Computed values

With HSE, we obtain for α-quartz-type BeF₂ a calculated VBM–CBM gap of 10.91 eV.